DFT results

## monoclinic Ni-Ir compound NiIr2 (space group C2/m)
r2SCAN results
magnetization M: 0.00 μ_B/atom

## orthorhombic Hf-Co compound Hf3Co (space group Imm2)
r2SCAN results
magnetization M: 0.17 μ_B/atom

## rhombohedral potassium lithium uranium oxide (KLi6UO6) (space group R-3m)
r2SCAN+U results
magnetization M: 0.07 μ_B/atom

## tetragonal lanthanum nickel iridium antimonide (La2NiIr4Sb3) (space group P-4m2)
r2SCAN results
magnetization M: 0.00 μ_B/atom

## orthorhombic sodium copper fluoride (Na2CuF5) (space group Imm2)
r2SCAN results
magnetization M: 0.00 μ_B/atom

## orthorhombic cesium chromium vanadium sulfide (Cs2CrVS4) (space group Fddd)
r2SCAN+rVV10 results
magnetization M: 0.62 μ_B/atom

## triclinic FeV2(PO4)3 (space group P-1)
r2SCAN+U results
magnetization M: 0.39 μ_B/atom

## hexagonal Y-Mg-Co compound YMgCo (space group P-62m)
r2SCAN results
magnetization M: 0.00 μ_B/atom